{"formula": "ZnTe", "sg": "F-43m", "case": "I on Te's site", "xc": "r2SCAN+rVV10", "Bader charge of the I atom in charge state +1 [e]": -0.45, "Bader charge of the I atom in charge state -1 [e]": -0.48}
{"formula": "alpha-germanium telluride", "case": "Te-site I", "xc": "r2SCAN+rVV10", "Bader charge of the I atom in charge state +1 [e]": -0.35}
{"formula": "FeSi-type ruthenium monosilicide", "sg": "P2_13", "case": "Si-site I", "xc": "r²SCAN", "Bader charge of the I atom in charge state +3 [e]": 0.15, "Bader charge of the I atom in charge state +2 [e]": 0.14}
{"formula": "tungstenite (tungsten disulfide)", "sg": "P6_3/mmc", "case": "S-site I", "xc": "r2SCAN+rVV10", "remark": "this charge state isn't settled", "Bader charge of the I atom in charge state -1 [e]": -0.21}